Simulation summary

| formula | space group | system | theory | enthalpy of formation [eV/atom] |
|---|---|---|---|---|
| DyPdGa2 | Cmcm | - | PBE | -0.8 |
| CrMnGaC | R3m, rhombohedral | - | PBE | -0.1 |
| LaB$_{3}$O$_{6}$ | P6$_{3}$, hexagonal | spin-restricted | PBE | -2.6 |
| Cs2AgBiCl6 double perovskite | Fm-3m | - | PBE | -1.4 |